Computed values

Ge2Sb2O5 (P-3m1, trigonal)
functional: rev-vdW-DF2
lattice constant a: 3.464 Å
lattice parameter c: 12.78 Å
theoretical density: 5.863 g/cm3
avg. NN distance r_NN: 2.298 Å

Nd7Fe4B9 (C2/m)
functional: GGA-PBE
lattice constant a: 12.34 Å
lattice constant b: 5.301 Å
lattice parameter c: 12.11 Å
∠(a, c) of the conventional cell: 114.8 degrees

Ni2GeSi (P2_1, monoclinic), -1% (001) biaxial strain
functional: GGA-PBEsol
lattice constant a: 4.540 Å
lattice constant b: 4.480 Å
lattice parameter c: 4.672 Å
theoretical density: 7.624 g/cm3
avg. NN distance r_NN: 2.353 Å
distance from silicon to the closest atom in its first coordination shell: 2.327 Å

PbSnP2 (R3m, rhombohedral), +3% (0001) biaxial strain
functional: PBE+D3(BJ)
lattice constant a: 4.140 Å
lattice parameter c: 25.82 Å
theoretical density: 5.042 g/cm3
avg. NN distance r_NN: 2.583 Å
distance from phosphorus to the closest atom in its first coordination shell: 2.492 Å
maximum distance from P to its first-shell neighbors: 2.733 Å